DFT results

polar o-phase (Pca21) ZrO2 (101) film with 8 layers of metal ions and vacuum on both sides, polar axis c, with 4 H2O taken up on each face and 1 × (H⁺ taken off on the positive face and H⁺ added on the negative face) per 37 Å² cell by LDA on r2SCAN+rVV10 geometries (remark: not checked against measurements; the bare film is only metastable) => ΔE_ads per cell for H2O on the clean film (negative for exothermic adsorption) -14.199 eV